Calculated properties

| formula | symmetry | method | result | expt. |
|---|---|---|---|---|
| Ni₃Fe | P6₃/mmc, hexagonal | LDA | net magnetic moment μ 1.12 Bohr magnetons per atom | Fe0.25Ni0.75 (Pm-3m): saturation moment per atom 1.22 μB (single crystal, 300 K, atomically ordered, volume magnetization) |
| Sr₂Lu₂O₅ | P4/mmm, tetragonal | GGA-PBEsol | lowest zone-centre optic mode frequency (negative when imaginary) -84.35 cm^-1; mean high-frequency relative permittivity 4.254; long-wavelength index of refraction (isotropic average) 2.063; Δn (ne − no) 0.015 | - |